Computed values

With derived from HSE06, and from the study of doping limits (r²SCAN+rVV10, against HSE06's band edges), we obtain for AgGa₅S₈ [P-42m] an energy difference between the n-type and p-type doping limits of 1.22 eV.

With r2SCAN meta-GGA, we obtain for TaMo₄ [I4/mmm] a mean atomic volume of 16.1 Å3/atom.